At the r2SCAN meta-GGA level, a (100)-oriented slab of PtZn3 (thickness of about 8 Å, with substitution of the outermost Pt by Ni) (remark: doubtful) shows a density of states within about 0.2 eV of the Fermi energy of 0.314 states/eV per atom.

At the r2SCAN meta-GGA level, hexagonal N2TaY(11-20) surface (space group P63/mmc) (film 7.9 angstroms in thickness) shows a density of states within about 0.2 eV of the Fermi energy of 0.265 states/eV per atom.

According to SOGGA, a (110) film of BaVS3 (about 11 Å thick, with O for the outermost S) has a density of states within about 0.2 eV of the Fermi energy of 0.500 states/eV per atom, a spin polarization ratio near the Fermi energy of 68.39 % and a largest single-site spin moment (m_max) of 0.557 μ_B.

According to r2SCAN meta-GGA, rhombohedral AlCCr2(11-20) surface (space group R-3m) (film 5.6 angstroms in thickness) has a density of states within about 0.2 eV of the Fermi energy of 0.425 states/eV per atom, a spin polarization ratio near the Fermi energy of 6.15 % and a largest single-site spin moment (m_max) of 2.728 μ_B.

At the HSE06 hybrid DFT level, orthorhombic CNbV2(010) surface (space group Cmcm) (film 8.8 angstroms in thickness) shows a density of states within about 0.2 eV of the Fermi energy of 0.631 states/eV per atom.

According to r2SCAN meta-GGA, rhombohedral Co4PtRh2(11-20) surface (space group R3m) (film 5.2 angstroms in thickness) has a density of states within about 0.2 eV of the Fermi energy of 0.761 states/eV per atom, a spin polarization ratio near the Fermi energy of -59.04 % and a largest single-site spin moment (m_max) of 2.166 μ_B.

At the DFT (PBEsol) level, tetragonal Cu2LaP2(100) surface (space group I4/mmm) (film 5.8 angstroms in thickness) shows a density of states within about 0.2 eV of the Fermi energy of 0.472 states/eV per atom.

At the HISS level, tetragonal Ga4LaTi2(100) surface (space group I4/mmm) (film 3.4 angstroms in thickness) shows a density of states within about 0.2 eV of the Fermi energy of 1.057 states/eV per atom.

According to DFT (PBEsol), cubic AlCoIrMg (space group F-43m) has a density of states within about 0.2 eV of the Fermi energy of 0.612 states/eV per atom, an avg. Fermi velocity vF of 4.459 10⁵ m/s, an isotropic shear modulus μ (Hill approximation) of 96.07 GPa, a Young's modulus (Voigt–Reuss–Hill average) of 243.5 GPa, an elastic stiffness coefficient c11 of 273.0 GPa and an elastic stiffness coefficient c12 of 125.0 GPa.

According to HSE06 hybrid DFT, orthorhombic Ga2MgZn6(010) surface (space group Immm) (film 14.9 angstroms in thickness) has a density of states within about 0.2 eV of the Fermi energy of 0.254 states/eV per atom.

According to DFT (PBEsol), orthorhombic CoGeNb(010) surface (space group Pnma) (film 5.6 angstroms in thickness) has a density of states within about 0.2 eV of the Fermi energy of 1.216 states/eV per atom.

According to HSE06 hybrid DFT, a (10-10)-oriented slab of Co5Fe6Ni (film thickness ~10 Å, {211}-oriented with respect to the parent cubic axes) has a density of states within about 0.2 eV of the Fermi energy of 0.168 states/eV per atom, a spin polarization ratio near the Fermi energy of 31.29 % and a largest single-site spin moment (m_max) of 3.410 μ_B.

According to r2SCAN meta-GGA, the (100) surface of ScPtIn2 (space group I4/mmm) (6.7 Å film) (remark: doubtful) has a density of states within about 0.2 eV of the Fermi energy of 0.712 states/eV per atom.

At the vdW-DF3-opt1 level, rhombohedral Au3Sr (space group R-3m) shows a density of states within about 0.2 eV of the Fermi energy of 0.315 states/eV per atom and an avg. Fermi velocity vF of 8.053 10⁵ m/s.

According to vdW-DF-cx, trigonal In2Sn7(0001) surface (space group P-31m) (film 8.6 angstroms in thickness) has a density of states within about 0.2 eV of the Fermi energy of 0.477 states/eV per atom.

According to HSE06 hybrid DFT, the (001) surface of FePdNi3 (space group P-1) (10.7 Å film) has a density of states within about 0.2 eV of the Fermi energy of 0.230 states/eV per atom, a spin polarization ratio near the Fermi energy of -11.23 % and a largest single-site spin moment (m_max) of 3.520 μ_B.

At the BEEF-vdW level, hexagonal Al3CuY2(10-10) surface (space group P63/mmc) (film 14.3 angstroms in thickness) shows a density of states within about 0.2 eV of the Fermi energy of 0.730 states/eV per atom.

According to HSE06 hybrid DFT, monoclinic AlGa4In(010) surface (space group C2/m) (film 9.6 angstroms in thickness) (remark: doubtful) has a density of states within about 0.2 eV of the Fermi energy of 0.268 states/eV per atom.

According to HISS, tetragonal La2O(110) surface (space group P4/mmm) (film 7.7 angstroms in thickness) (remark: doubtful) has a density of states within about 0.2 eV of the Fermi energy of 0.706 states/eV per atom.

At the DFT (PBEsol) level, monoclinic C3Mo2Sc2(001) surface (space group C2/m) (film 5.2 angstroms in thickness) shows a density of states within about 0.2 eV of the Fermi energy of 0.701 states/eV per atom.

At the DFT (PBEsol) level, Co2Ge (space group P4/nmm) shows a density of states within about 0.2 eV of the Fermi energy of 1.185 states/eV per atom, a spin polarization ratio near the Fermi energy of -70.35 % and a largest single-site spin moment (m_max) of 0.987 μ_B.

At the DFT (PBEsol) level, the (10-10) surface of TaRuCo (space group P63/mmc) (10.9 Å film) shows a density of states within about 0.2 eV of the Fermi energy of 0.627 states/eV per atom, a spin polarization ratio near the Fermi energy of -12.51 % and a largest single-site spin moment (m_max) of 0.834 μ_B.

According to DFT (PBEsol), tetragonal Ca4FeO5(100) surface (space group I4/m) (film 7.3 angstroms in thickness) has a density of states within about 0.2 eV of the Fermi energy of 0.362 states/eV per atom, a spin polarization ratio near the Fermi energy of -99.16 % and a largest single-site spin moment (m_max) of 3.342 μ_B.

At the r²SCAN+D3(BJ)-ATM level, hexagonal Ga3Sr2Zn6(10-10) surface (space group P-62m) (film 6.7 angstroms in thickness) (remark: doubtful) shows a density of states within about 0.2 eV of the Fermi energy of 0.489 states/eV per atom.